| Formula | System | Method | Remark | Bader charge of the reacting O atom at the transition state [e] | Bader charge of the reacting H atom at the transition state [e] |
|---|---|---|---|---|---|
| dried non-crystalline SiO2 featuring exposed, strained Si sites and free OH groups at an areal density of 1.4 nm⁻² | reaction SiHCl3 → SiCl3* + H*, cell footprint 1.45 nm² | r²SCAN+rVV10 | one patch of a glass that a learned potential made; the slab has a lower form | -1.66 | -0.73 |